DFT results

According to DFT (PBEsol), Co occupying the Al sublattice at the Σ9 (221)[11̄0] symmetric tilt boundary of CsCl-structured RuAl (3.75 solute atoms per nm²) has a magnetic moment of the Co solute of 1.22 Bohr magnetons.

According to DFT (LDA), cobalt occupying aluminum sites at a Σ7 (321)/[1̄11] symmetrical tilt boundary in NiAl with the CsCl structure (1.09 solute atoms per nm²) has a magnetic moment of the Co solute of 1.06 Bohr magnetons.

According to DFT (PBEsol), Co at the grain boundary of a Σ3 (112)[11̄0] symmetric tilt bicrystal of fcc Cu (substituting for Cu, 3.19 solute atoms per nm²) (remark: the solute's site lies off the boundary plane) has a magnetic moment of the Co solute of 1.29 Bohr magnetons.